Calculated properties

Within SevenNet-l3i5 (machine-learned potential), In3GaSb4 (P-43m, #215) is found to have a longitudinal sound speed in the polycrystalline material of 3.146 km/s, a shear sound speed (polycrystalline) of 1.576 km/s and an elastic-constant Debye temperature T_D of 161.1 K.
Ca2Mg4AsBi3 (P3m1, #156) was studied in r2SCAN, where its calculated largest gap near E_F equals 1.033 eV and its calculated occupied-unoccupied gap equals 1.033 eV.